Simulation summary

| Compound | Space group | Method | Remark | Result |
|---|---|---|---|---|
| PdSr4Se3 | Cmcm, orthorhombic | r2SCAN+rVV10 | - | theoretical density 4.85 g/cm³; signed distance to the hull of all other phases (positive above) 29 meV atom⁻¹; cohesive energy 4.45 eV/atom; total density of states (TDOS) at E_F 0.11 per eV per atom |
| ZnCo4Ta3 | R-3m, rhombohedral | r2SCAN | - | volume 13.7 Å³/atom |
| Ti8AlSi3 | P422 | r2SCAN | - | volume 15.8 Å³/atom |
| MgGeSb2 | I-42d, tetragonal | RPBE | −0.49 eV and −0.65 eV on other faces | oxygen adsorption energy calculated with the RPBE functional -0.32 eV |